Calculated properties

Calculations on vacant N site near the junction of Si$_{4}$O$_{5}$N$_{2}$ with the (001) surface of Si (1.7 Å into the amorphous Si4O5N2 from interface 1, at a site bonded to 3 Si) with HISS (remark: one site in one model; the carrier is trapped on other atoms nearby; its rebonding leaves an atom further out short of a bond; not converged with the cell's size; the same calculation in HSE06 missed its lab check) yield a thermodynamic transition level ε(0/-1) relative to the Si valence band maximum of 1.06 eV.

Calculations on interstitial O near the Si$_{2}$N$_{2}$O/Si(001) interface (0.6 Å into the Si from interface 2, bonded to 2 Si at charge 0, bonded to 2 Si at charge -2) with HSE06 (remark: one site in one model; one charge is only metastable; the defect moves or rebonds away from this site; this method missed its lab check) yield a thermodynamic transition level ε(0/-1) relative to the Si valence band maximum of 4.18 eV, a (0/-1) charge transition level below the CBM of Si of -3.05 eV, a thermodynamic charge-state transition energy (0/-1) measured from the valence band top of amorphous Si$_{2}$N$_{2}$O of 5.89 eV and a separation between the amorphous Si$_{2}$N$_{2}$O conduction-band edge and the 0/-1 trap level, E$_{C}$ − E$_{t}$ of -0.88 eV.

Calculations on interstitial O near the interface of HfO2/SiO2 on Si(001) (0.9 Å into the amorphous HfO2 from interface 2, the first interface of SiO2 with HfO2, bonded to 1 Hf + 1 O + 1 Si at charge 0, bonded to 1 Hf + 2 Si at charge -2) with HISS (remark: one site in one model; one charge is only metastable; includes a wider rearrangement of the stack; the defect moves or rebonds away from this site; not converged with the cell's size; its depth differs with its charge; the same calculation in HSE06 missed its lab check) yield a thermodynamic transition level ε(0/-1) relative to the Si valence band maximum of -0.28 eV, a thermodynamic transition level ε(0/-2) relative to the Si valence band maximum of -0.86 eV and a thermodynamic transition level ε(-1/-2) relative to the Si valence band maximum of -1.43 eV.

With TASK, we obtain for Sb on Si's site near the interface of SiO2 on Si(001) (model 3) (1.2 Å into the amorphous SiO2 from interface 2, at a site bonded to 4 O) (remark: one site in one model; includes a wider rearrangement of the stack; not converged with the cell's size; the same calculation in HSE06 missed its lab check) a thermodynamic transition level ε(+1/0) relative to the Si valence band maximum of 0.25 eV and a thermodynamic transition level ε(0/-1) relative to the Si valence band maximum of 0.54 eV.

With TASK, we obtain for substitutional Hf on the Si site near the Si(001) surface covered with HfO$_{2}$ (1.3 Å into the Si from interface 2, the lower (001) face of Si against HfO2, at a site bonded to 4 Si) (remark: one site in one model; one charge is only metastable; includes a wider rearrangement of the stack; its depth differs with its charge) a thermodynamic transition level ε(+1/0) relative to the Si valence band maximum of -0.25 eV.

With HSE06, we obtain for N on Si's site with added H near the interface of Si3N4 on Si(001) (2.1 Å into the Si from interface 1) (remark: one site in one model; a metastable level; includes a wider rearrangement of the stack; this method missed its lab check) a thermodynamic transition level ε(+2/+1) relative to the Si valence band maximum of 0.04 eV.